{"compound": "CH4/Mo(110), clean surface", "system": "molecular adsorption, coverage 0.89 nm⁻²", "method": "r²SCAN+rVV10", "shortest bond from adsorbate C to surface Mo [Å]": 2.95, "largest change in C-H bond length on adsorption [Å]": 0.014}